Calculated properties

cubic Re3Si in Fm-3m, cubic / DFT (LDA) / elastic stiffness c44 55.29 GPa / Voigt-Reuss-Hill Poisson ratio ν_VRH 0.430 / v_L (polycrystal) 4.827 km/s / transverse acoustic velocity v_T in polycrystalline form 1.696 km/s / elastic-constant Debye temperature T_D 239.7 K
tetragonal Co4Pt5Cd in P4/mmm, tetragonal / PET-OMat-S (machine-learned potential) / elastic stiffness c44 80.47 GPa / Voigt-Reuss-Hill Poisson ratio ν_VRH 0.311 / v_L (polycrystal) 4.215 km/s / transverse acoustic velocity v_T in polycrystalline form 2.210 km/s / elastic-constant Debye temperature T_D 303.4 K
tetragonal CoPtPdNi5 in P4/mmm, tetragonal / PET-OMat-S (machine-learned potential) / elastic stiffness c44 117.7 GPa / Voigt-Reuss-Hill Poisson ratio ν_VRH 0.315 / v_L (polycrystal) 5.259 km/s / transverse acoustic velocity v_T in polycrystalline form 2.732 km/s / elastic-constant Debye temperature T_D 396.8 K
K2NiF4-type Rb2MnF4 / SevenNet-0 (machine-learned potential) / elastic stiffness c44 14.63 GPa / Voigt-Reuss-Hill Poisson ratio ν_VRH 0.278 / v_L (polycrystal) 3.882 km/s / transverse acoustic velocity v_T in polycrystalline form 2.152 km/s / elastic-constant Debye temperature T_D 268.6 K
NaBeAs in P4/nmm / SevenNet-0 (machine-learned potential) / elastic stiffness c44 24.40 GPa / Voigt-Reuss-Hill Poisson ratio ν_VRH 0.288 / v_L (polycrystal) 5.141 km/s / transverse acoustic velocity v_T in polycrystalline form 2.807 km/s / elastic-constant Debye temperature T_D 357.4 K
tetragonal AgInSe2 in P42/m, tetragonal / SevenNet-0 (machine-learned potential) / elastic stiffness c44 0.46 GPa / Voigt-Reuss-Hill Poisson ratio ν_VRH 0.316
tetragonal Ru2CoNiAl4 in P4mm, tetragonal / PET-OMat-S (machine-learned potential) / elastic stiffness c44 114.2 GPa / Voigt-Reuss-Hill Poisson ratio ν_VRH 0.270 / v_L (polycrystal) 6.603 km/s / transverse acoustic velocity v_T in polycrystalline form 3.706 km/s / elastic-constant Debye temperature T_D 525.5 K
tetragonal ordered Sc0.8Ga0.2N in I4/m, tetragonal / MACE-MPA-0 (machine-learned potential) / elastic stiffness c44 149.1 GPa / Voigt-Reuss-Hill Poisson ratio ν_VRH 0.225 / v_L (polycrystal) 8.818 km/s / transverse acoustic velocity v_T in polycrystalline form 5.253 km/s / elastic-constant Debye temperature T_D 775.6 K